amorphous InGaZnO4, Ga atom (bonded to 5 O; 3.89 Å from the defect) at an O vacancy holding one H (charge -1; as H on metal; the missing O was bonded to 2 In and 1 Ga; nearest metals In at 1.9 Å, In at 2.5 Å, Ga at 3.1 Å, Ga at 3.7 Å and Ga at 3.8 Å)
functional: DFT-r2SCAN
remark: such values missed their lab check; a learned potential made the glass; it may ionize in a larger cell; metals trap two of the electrons, and in HSE06 such forms are almost never as stable as charge +1
C_Q (e²qQ/h) of ⁷¹Ga: 17.9 MHz
η (EFG): 0.34